First-principles data

According to DFT (r2SCAN), Si substituting for O (4-fold site) in perovskite YTiO3 (space group Pnma) (1 in 24) has a net μ_spin per cell of 6 μ_B and a highest spin magnetic moment among all atomic sites of 0.629 μ_B.

According to DFT (PBEsol), a Mn atom occupying a Si lattice site (Mn_Si) (site 2 of 5) in 15R-silicon carbide (1 of 20 replaced) has a net μ_spin per cell of 3 μ_B and a highest spin magnetic moment among all atomic sites of 2.453 μ_B.

According to hybrid DFT (HSE06), a Zr atom occupying a Mo lattice site (Zr_Mo) in vanadyl molybdate (space group P4/n) (1 of 4 replaced) has a net μ_spin per cell of 2 μ_B and a highest spin magnetic moment among all atomic sites of 0.613 μ_B.

According to DFT (PBEsol), a neutral Na monovacancy (V_Na) (site 1 of 2) in KNa₂YI₆ (space group R3) (calculated in a cell of 30 atoms) has a net μ_spin per cell of 0.967 μ_B and a highest spin magnetic moment among all atomic sites of 0.109 μ_B.

At the DFT (PBEsol) level, a neutral interstitial H atom (Hᵢ) in Cs₂HfBrI₅ (space group I4mm) (calculated in a cell of 36 atoms) (remark: doubtful) shows a net μ_spin per cell of 1 μ_B.

According to r²SCAN+rVV10, an Al atom occupying a Fe lattice site (Al_Fe) in Ba₃CaFe₂O₉ (space group P3̄m1) (1 of 4 replaced) (remark: doubtful: the moment doesn't fit the electron count, so bands are partly filled on this k-mesh) has a net μ_spin per cell of 2.008 μ_B and a highest spin magnetic moment among all atomic sites of 2.391 μ_B.

At the DFT (PBEsol) level, a Nb atom occupying a Te lattice site (Nb_Te) in Sc₂MnTeO₈ (space group Cmmm) (1 of 4 replaced) shows a net μ_spin per cell of 11 μ_B and a highest spin magnetic moment among all atomic sites of 2.415 μ_B.

According to r²SCAN+rVV10, a neutral C vacancy (next to 2 C) in C3Se2Cl4 (space group P21/m) (36-atom cell) has a net μ_spin per cell of 0.000 μ_B and a highest spin magnetic moment among all atomic sites of 0.466 μ_B.

According to r²SCAN+D3(BJ), a Tl atom occupying a Cd lattice site (Tl_Cd) in wurtz-stannite Ag₂CdSiS₄ (1 of 4 replaced) has a net μ_spin per cell of 1 μ_B and a highest spin magnetic moment among all atomic sites of 0.185 μ_B.

At the DFT-LDA level, Na substituting for Zn in ilmenite-type ZnSnO3 (space group R-3) (1 in 8) shows a net μ_spin per cell of 0.998 μ_B and a highest spin magnetic moment among all atomic sites of 0.039 μ_B.

According to PBEsol+SOC, a neutral F monovacancy (V_F) in gadolinium fluorosulfide (space group P4/nmm) (calculated in a cell of 24 atoms) (remark: doubtful) has a net μ_spin per cell of 54.85 μ_B, a highest spin magnetic moment among all atomic sites of 6.686 μ_B and a maximum absolute m_orb over all atomic sites of 0.149 μ_B.

At the DFT (PBEsol) level, a P atom occupying an O lattice site (P_O) in Cs₂RbOCl (space group Cmcm) (1 of 6 replaced) shows a net μ_spin per cell of 1 μ_B and a highest spin magnetic moment among all atomic sites of 0.686 μ_B.